First-principles data

formula & symmetry & method & result \\
\hline
Ti2Ni2GeSi & R3m & DFT-PBEsol & hole mass (harmonic mean over directions) 0.949 m_e; shear modulus (Hill average) 96.08 GPa; Young's modulus (Hill average) 241.6 GPa; elastic constant C11 299.1 GPa; elastic constant C12 103.0 GPa \\
Rh2Cu3 & I4/mmm & hybrid DFT (HSE06) & density of states within about 0.2 eV of the Fermi level 0.488 states/eV per atom; spin polarisation near the Fermi level -42.95 %; largest spin moment on one atom 1.173 μB \\